First-principles data

| crystal | system | functional | remark | result |
|---|---|---|---|---|
| unsupported (111) nanosheet comprising 5 cationic layers of orthorhombic Pca21-Hf0.5Zr0.5O2 | polarization along c, Hf and Zr on alternating planes, (1×2) surface cell of 91 Å² with 3 OH⁻ bound to the positive side and 3 H⁺ to the negative side | r2SCAN+rVV10 | not checked against measurements | average cation–OH bond length for 2-fold coordinated OH on the positive polar surface 2.20 Å; ⟨q_Bader⟩ for OH coordinated by 2 cations on the positive polar face -0.70 e |
| a free-standing (001) film of 6 cation layers cut from polar orthorhombic (Pca21) HfO2 | polar axis c, at +3% biaxial strain, with 1 × (OH⁻ added on the positive face and H⁺ added on the negative face) per 28 Å² cell | r2SCAN+rVV10 | not checked against measurements | mean metal–OH distance for OH bonded to 2 metal atoms at the negative polar face 2.19 Å; average Bader charge qB of OH bridging 2 cations on the negatively polarised face -0.68 e |
| a free-standing (111) film of 6 cation layers cut from polar orthorhombic (Pca21) ZrO2 | polar axis c, 1×2 cell, with 2 × (OH⁻ added on the positive face and H⁺ added on the negative face) per 92 Å² cell | r2SCAN+rVV10 | not checked against measurements | average cation–OH bond length for 2-fold coordinated OH on the positive polar surface 2.25 Å; ⟨q_Bader⟩ for OH coordinated by 2 cations on the positive polar face -0.70 e |